Simulation summary

Crystal; Case; Theory; Remark; Bulk-based electron affinity of the surface with the higher vacuum level [eV]; EA (bulk band edge, lower-vacuum-level surface) [eV]
freestanding Hf₀.₅Zr₀.₅O₂ membrane with (111) faces and 5 cation layers, derived from the centrosymmetric Pbcn polymorph; alternating Hf/Zr planes, 2 F substituting for each of 2 O per 48 Å² per side, indexed to a 4.9 × 5.7 × 5.2 Å cell; one-shot HSE06 on r2SCAN+rVV10 orbitals and geometries; "not checked against measurements; the k-mesh can miss a band edge"; 3.52; 3.45